Computed values

At the hybrid DFT (HSE06) level, the AlGa$_4$P$_2$As$_3$(11-20) surface (space group No. 160) (7.8 Å film) shows an ionization potential of 5.6 eV.
At the r2SCAN+D4 level, the InLi(110) surface (space group No. 221) (4.7 Å film) shows a work function of 3.6 eV.